GaAlO3 (R32) by r2SCAN => energy of formation -2.68 eV/atom